{"compound": "Hg2SiSe4", "space_group": "I-4, #82", "method": "DFT-r2SCAN", "density [g/cm³]": 6.650, "mean distance to the nearest neighbour [Å]": 2.407, "lattice constant a [Å]": 5.717, "lattice constant c [Å]": 11.38, "mean distance from Se to its nearest neighbour [Å]": 2.292}
{"compound": "Ni7Mn", "space_group": "Fm-3m, #225", "method": "DFT (LDA)", "volume [Å³/atom]": 10.2}
{"compound": "ScIrSn", "space_group": "F-43m", "method": "DFT-PBEsol", "remark": "without LO-TO splitting", "highest zone-center phonon frequency [cm-1]": 219}
{"compound": "Cu4K4SeS3", "space_group": "Imm2, #44", "system": "biaxially strained by -1.2% in the (010) plane", "method": "DFT-HSE06", "calculated smallest direct gap [eV]": 1.435, "energy relative to the unstrained cell [meV/atom]": 2.915, "mean in-plane stress, positive in tension [GPa]": -1.744}
{"compound": "K2SnH6", "space_group": "P-3m1", "method": "DFT-PBEsol", "elastic constant C13 [GPa]": 9.31, "elastic constant C33 [GPa]": 32.32, "elastic constant C44 [GPa]": 12.24, "Poisson's ratio (Hill average)": 0.221, "longitudinal speed of sound in a polycrystal [km/s]": 3.749, "transverse speed of sound in a polycrystal [km/s]": 2.243}
{"compound": "AgTiZr", "space_group": "I4mm, #107", "method": "WC", "calculated band gap [eV]": 0.00}
{"compound": "MnPb", "space_group": "P213", "method": "DFT-HSE06", "volume [Å³/atom]": 23.8}
{"compound": "Y3Rh2Ag", "space_group": "P4/mmm", "method": "DFT-HSE06", "calculated band gap [eV]": 0.00}
{"compound": "In3Se2S2", "space_group": "C2/m", "system": "-4.5% biaxial strain in the (001) plane", "method": "DFT-HSE06", "calculated band gap [eV]": 0.00}
{"compound": "PbSe2", "space_group": "Pa-3, #205", "method": "DFT-HSE06", "calculated band gap [eV]": 0.89}
{"compound": "BiMg4", "space_group": "P-3m1, #164", "method": "BEEF-vdW", "formation energy [eV/atom]": 0.03}
{"compound": "PtSn2S5Se", "space_group": "P3m1, #156", "method": "rVV10", "formation energy [eV/atom]": -0.44}
{"compound": "InB4P4Sb", "space_group": "Imm2, #44", "method": "DFT-PBEsol", "bulk modulus [GPa]": 125}
{"compound": "InNb", "space_group": "P21/m, #11", "method": "rMS-RPBEl", "volume [Å³/atom]": 19.5}
{"compound": "SnHgAg2S2TeSe", "space_group": "Cm, #8", "method": "optPBE-vdW", "volume [Å³/atom]": 28.9}
{"compound": "TiIn2ZnO6", "space_group": "R3, #146", "system": "-4.5% strain applied along the [0001] axis", "method": "DFT-r2SCAN", "static dielectric constant": 19.2}